r2SCAN+U run on Ca₁₅Cu₁₆O₃₂Zn [C2/m] finished: shear modulus = 61 GPa, Young's modulus = 158 GPa
r2SCAN+rVV10 run on Al₅LiO₈ [F4̄3m], (100)-oriented surface finished: ionization energy = 5.47 eV
learned potential, on a structure that it relaxed and DFT didn't run on Mn2In2O7 [Fd-3m], (211) surface finished: adsorption energy of H by a learned potential, on a structure that it relaxed and DFT didn't = -2.66 eV
r2SCAN run on IO₅Pr [C2/c] finished: electronic permittivity by r2SCAN = 3.79
r2SCAN run on K2Ca6Si4O15 [P2/c] finished: density = 3.17 g/cm³, energy above competing phases = -5 meV/atom, cohesive energy = 5.95 eV/atom
r2SCAN run on GaMnV₆ [R3̄m], (112̄0)-oriented surface finished: surface energy = 2.41 J/m²
HSE06 run on lanthanum tantalate (LaTaO₄) [P4/nbm] finished: formation energy = -3.32 eV per atom
r2SCANh run on Cd₈Ge₇P₁₆Ru [I4̄] finished: formation energy = -0.17 eV per atom
r2SCAN+rVV10 run on bismuth triborate (BiB₃O₆) [C2] finished: depth of the self-trapped electron's level = 1.71 eV, electron self-trapping energy = 0.50 eV, self-trapping energy of an electron on a metal or metalloid = 0.50 eV
r2SCAN run on CuC₄NH₃I [P1̄] finished: density = 3.15 g/cm³, energy above competing phases = 187 meV/atom, cohesive energy = 4.78 eV/atom
r2SCAN+U run on MgMnO₆Ti₂ [R3] finished: density = 4.25 g/cm³, energy above competing phases = 3 meV/atom
r2SCAN+rVV10, against HSE06's band edges run on CdMg₂S₂Se [Cmc2₁], sulfur-site phosphorus finished: defect's donor level, below the conduction-band bottom = 2.37 eV, defect's acceptor level, above the valence-band top = 1.45 eV, defect's deepest level, from the nearer band edge = 1.45 eV